DFT results

one sulfur atom introduced into the amorphous TiSi structure, in one cell, at the most stable site, with nearby atoms Ti 2.28, Ti 2.30, Ti 2.38, Ti 2.50, Ti 2.54, Ti 2.69, Ti 2.72 Å away by DFT-r2SCAN (remark: a most stable site has a host atom moved to another place, and a lower one may have been missed; a learned potential made the glass) → frequency of the lowest of three localized S vibrations with the host held fixed 196 1/cm, partial-Hessian vibrational frequency (only the S atom displaced, middle of three modes) 329 1/cm, S vib. freq. (highest of 3, fixed host) 433 1/cm
transition state for diffusion of S into the Si-terminated C54-TiSi2(111) surface, axes a < b < c, 1.5 S atoms/nm², between its most stable site on the surface and that up to 2.15 Å deep by rev-vdW-DF2 (remark: the clean surface is partly reconstructed; the saddle leads to a state with a displaced host atom) → ν<sub>⊥</sub>(S) (lower of two modes perpendicular to the path, fixed host) 353 1/cm, higher frequency of the two S modes orthogonal to the reaction coordinate in a rigid host 369 1/cm